Computed values

crystal; space group; system; method; theoretical band gap E_g [eV]
ordered InSe₀.₅S₀.₅; P3̄m1, No. 164; sheet, number of layers: 1; vdW-DF-cx; 1.7